optB88-vdW predicts that a neutral vacancy on the Se sublattice (site 1 of 4) in magnesium lead selenide Mg$_{2}$Pb$_{5}$Se$_{7}$ (space group P-1, No. 2) (28-atom supercell, elemental reference states) (remark: doubtful: it includes the strain energy of another functional's geometry) has a defect formation enthalpy ΔH$_{f}$ of 2.57 eV.
BEEF-vdW predicts that the intermetallic BaCaZn(110) surface (space group P4/nmm, No. 129) (film thickness 10.9 Å) has a theoretical energy gap of 0.00 eV.
HSE06+D3(BJ) gives a two-dimensional (2D) nanosheet of Nb$_{3}$TeI$_{7}$ (space group P3m1, No. 156) (1-layer) (remark: doubtful) an ionization energy of 5.22 eV.
LDA gives Sn$_{2}$Ge$_{2}$SeTe$_{3}$ (space group R3m, No. 160) a theoretical maximum gap around the Fermi energy of 0.379 eV and a theoretical energy gap between occupied and unoccupied states of 0.379 eV.
HISS gives the (100) surface of Au3Ag5 (space group I-4m2) (8.1 Å film) a theoretical energy gap of 0.00 eV.
N12 gives the SnGe$_{2}$Si$_{2}$(100) surface (space group C2/m, No. 12) (H-terminated 10.1 Å slab) an EA of 3.50 eV.
MS-PBEl predicts that intermetallic Pd$_{5}$AuAg$_{2}$ (space group Pbam, No. 55) has a density of states N(E) averaged over approximately E$_{F}$ ± 0.4 eV of 0.879 states/eV per atom.
HSEsol+SOC predicts that intermetallic TiTaMoRh (space group F-43m, No. 216) has a density of states N(E) averaged over approximately E$_{F}$ ± 0.2 eV of 0.257 states/eV per atom and a ⟨v$_{F}$⟩ of 4.364 10⁵ m/s.